{"formula": "TiIrSi", "sg": "Pnma", "case": "neutral Si-on-Ti antisite, 24-atom cell", "xc": "DFT (PBE)", "remark": "doubtful: the average over energy may be far from the value at the Fermi level itself, and can even change the other way", "average DOS within approximately ±0.4 eV of the Fermi level [states/eV per atom]": 0.632}
{"formula": "CsRbZn2Br6", "sg": "No. 187", "xc": "DFT (PBE)", "V/N [Å³/atom]": 33.1}
{"formula": "aluminum nitride", "sg": "No. 216", "case": "neutral Al vacancy defect, 54-atom cell, Al-rich", "xc": "DFT-LDA", "remark": "doubtful: it includes the strain energy of another functional's geometry", "formation energy [eV]": 9.82}
{"formula": "(010) GeSiO4 surface", "sg": "No. 14", "case": "8.6 Å film", "xc": "DFT (PBEsol)", "E_surf [J m⁻²]": 1.13}
{"formula": "Cd3F2Br4", "sg": "No. 139", "xc": "DFT-LDA", "remark": "doubtful", "hole effective mass m_h* harmonically averaged over directions [m_0]": 1.257}
{"formula": "(100) VW3Ge2Si6 surface", "sg": "No. 12", "case": "11.8 Å film", "xc": "r2SCAN meta-GGA", "E_vac − E_F [eV]": 4.59}
{"formula": "(11-20) WC-type chromium monocarbide surface", "sg": "No. 187", "case": "4.0 Å film", "xc": "optB88-vdW", "remark": "doubtful", "average DOS within approximately ±0.2 eV of the Fermi level [states/eV per atom]": 0.853}
{"formula": "In2GaAl2P5", "sg": "R3m", "xc": "PET-MAD-S 1.6 (machine-learned potential)", "heat of formation [eV/atom]": -0.52}
{"formula": "BaMg2P2", "sg": "No. 164", "case": "Ag-for-Mg substitution, 1 in 12", "xc": "DFT (PBEsol)", "ΔE_sub [eV]": 1.88}
{"formula": "Sc4Sb3AsSe8Te4", "sg": "No. 160", "xc": "PBE+D3(BJ)", "hole effective mass m_h* harmonically averaged over directions [m_0]": 0.230, "E_mix (ref. ScSbSe2Te and ScAsSe2Te, both R3m) [meV atom⁻¹]": 0.454}
{"formula": "In4AlPAs4", "sg": "No. 160", "xc": "PET-MAD-S 1.6 (machine-learned potential)", "remark": "without LO-TO splitting", "highest optical phonon frequency at Γ [cm^-1]": 366}
{"formula": "C54 TiGe2", "sg": "Fddd", "case": "Hf substituting for Ti, 25% Hf", "xc": "r2SCAN meta-GGA", "average DOS within approximately ±0.4 eV of the Fermi level [states/eV per atom]": 0.342}